At the WC level, RuPt2NiAl4 (space group Cmmm) (+2% biaxial strain in the (010) plane) shows a near-Fermi-level density of states (DOS, window half-width ≈ 0.2 eV) of 0.460 states/eV per atom.
At the optB86b-vdW level, Hf2Ti2NbN5 (space group R-3m) shows a near-Fermi-level density of states (DOS, window half-width ≈ 0.2 eV) of 0.356 states/eV per atom.